| compound | system | method | remark | thermodynamic energy threshold E_thr at 0 K [eV] |
|---|---|---|---|---|
| gas-phase dissociative ionization e⁻ + Si(CH2SiMe3)(OMe)3 → Si(CH2SiMe3)(OMe)2⁺ + OCH3 + 2 e⁻ | - | r²SCAN-D4//ωB97X-D3(BJ) | not checked against measurements | 10.53 |
| gas-phase dissociative ionization e⁻ + HfCpH → HfH + Cp⁺ + 2 e⁻ | - | r²SCAN-D4//ωB97X-D3(BJ) | not checked against measurements; a ground state's spin is unsure; a structure keeps a stray imaginary mode | 12.75 |
| Cl atom elimination from TaFCl4 upon gas-phase electron capture to leave the TaFCl3⁻ anion | - | B2GP-PLYP-D3(BJ)//ωB97X-D3(BJ) | not checked against measurements | 2.07 |
| gas-phase dissociative ionization e⁻ + BMe2Et → BMe2 + C2H5⁺ + 2 e⁻ | - | PBE0-D3(BJ)//ωB97X-D3(BJ) | not checked against measurements | 12.26 |
| gas-phase dissociative ionization e⁻ + NiCl2(NCMe) → NiCl(NCMe) + Cl⁺ + 2 e⁻ | NCMe: acetonitrile | r²SCAN-D4//ωB97X-D3(BJ) | not checked against measurements; the double hybrid and the other functionals disagree | 16.18 |
| the gas-phase dissociative ionization e⁻ + PCl2Br → PCl2 + Br⁺ + 2 e⁻ | - | ωB97M-V//ωB97X-D3(BJ) | not checked against measurements | 14.29 |
| Cl atom elimination from TeHCl upon gas-phase electron capture to leave the TeH⁻ anion | - | ωB97M-V//ωB97X-D3(BJ) | not checked against measurements | 0.49 |
| gas-phase dissociative ionization e⁻ + Nb(NtBu)F2 → Nb(NtBu)F⁺ + F + 2 e⁻ | - | B2GP-PLYP-D3(BJ)//ωB97X-D3(BJ) | not checked against measurements | 13.16 |
| the gas-phase dissociative electron attachment e⁻ + MnOCl → MnO + Cl⁻ | - | ωB97M-V//ωB97X-D3(BJ) | not checked against measurements; spin-contaminated | 0.29 |
| gas-phase dissociative ionization e⁻ + Ti(MeCp)Cl3 → Ti(MeCp)Cl2 + Cl⁺ + 2 e⁻ | - | ωB97M-V//ωB97X-D3(BJ) | not checked against measurements | 16.42 |
| the gas-phase dissociative ionization e⁻ + SiHI2 → SiHI + I⁺ + 2 e⁻ | - | B2GP-PLYP-D3(BJ)//ωB97X-D3(BJ) | not checked against measurements | 12.24 |
| loss of H⁻ from SbHCl on gas-phase electron attachment to leave neutral SbCl | - | B2GP-PLYP-D3(BJ)//ωB97X-D3(BJ) | not checked against measurements | 1.92 |